[rev-vdW-DF2] CCNH2_ads on cobalt (0001): total net Bader charge summed over the adsorbate atoms = -0.68 e, work function change upon adsorption at one adsorbate per 0.85 nm² = -0.92 eV, maximum harmonic vibrational wavenumber of the adsorbate = 3575 cm⁻¹
[r2SCAN + dilute-defect thermodynamics] ScAl3 (Pm-3m), vacant scandium site (Va_Sc) (remark: not checked against measurements): effective energy of formation of the defect at low temperature, stoichiometric crystal = 1.24 eV